DFT results

Task: estimate the PET-OMAD-S (machine-learned potential) result for ScAlGaN3 in P3m1.
Answer: formation energy -1.17 eV/atom

Q: What does PET-OMAD-S (machine-learned potential) give for hexagonal zirconium tungsten nitride Zr3WN4 in P-6m2?
A: The formation energy is -1.50 eV/atom.

Q: What does LDA give for W3Ta4 in R3m (remark: doubtful: it includes the strain energy of another functional's geometry)?
A: The formation energy is 0.33 eV/atom.

Task: estimate the PET-MAD-S 1.6 (machine-learned potential) result for hexagonal ordered ZnBr1.5I0.5 in P-6m2.
Answer: formation energy -0.74 eV/atom